DFT results

At the r²SCAN level, a Ga atom (bonded to 4 O; 3.03 Å from the defect) at an O vacancy (charge 0; the missing O was bonded to 1 In, 1 Ga and 1 Zn; nearest metals In at 1.7 Å, Ga at 1.7 Å, Zn at 2.4 Å, Ga at 3.0 Å and Zn at 3.7 Å) in low-density non-crystalline InGaZnO4 (mass density 4.75 g/cm³) (remark: not checked against measurements; a learned potential made the glass; with the core hole its sign may differ) shows an initial-state Ga 1s binding-energy shift (relative to its element's mean in the defect-free film) of 0.11 eV and an initial-state Ga 1s binding-energy shift (relative to the same atom without the defect) of -0.05 eV.